amorphous InGaZnO4, H atom (neighbours Ga at 1.63 Å (which has 3 O), Zn at 1.85 Å (3 O); nearest O at 2.71 and 2.78 Å) at an O vacancy holding one H (charge +1; as H on metal; the missing O was bonded to 2 Ga and 1 Zn; nearest metals Ga at 1.8 Å, Zn at 2.0 Å, Ga at 2.8 Å, Zn at 3.2 Å and In at 3.3 Å)
functional: HSE06 on r2SCAN geometries
remark: such values missed their lab check, which had only other elements; a learned potential made the glass
NQCC C_Q for ²H: 0.071 MHz
EFG asymmetry parameter η: 0.22